First-principles data

1. low-density non-crystalline InGaZnO$_{4}$ (mass density 4.75 g/cm³), O atom (bonded to 2 Ga and 1 Zn at 1.82 to 2.10 Å), defect-free quenched configuration #8: r2SCAN (remark: such values missed their lab check; a learned potential made the glass) quadrupole coupling C_Q of ¹⁷O 4.94 MHz, field-gradient asymmetry η 0.72